DFT results

When Sr₄S₃(10-11) surface (R-3m) (film 7.3 angstroms in thickness) is calculated with MS0 (remark: doubtful), the density of states within about 0.2 eV of the Fermi energy is 0.408 states/eV per atom.
We ran r²SCAN+D3(BJ)-ATM on Ti₃Ru₄Al (I4/mmm) and found that its density of states within about 0.2 eV of the Fermi energy is 0.358 states/eV per atom.
When Sr₅Ca₂ (C2/m) is calculated with rev-vdW-DF2, the density of states within about 0.2 eV of the Fermi energy is 1.269 states/eV per atom.
When MgYPd₂(110) surface (P4/mmm) (film 7.1 angstroms in thickness) is calculated with DFT-r2SCAN, the density of states within about 0.2 eV of the Fermi energy is 0.499 states/eV per atom.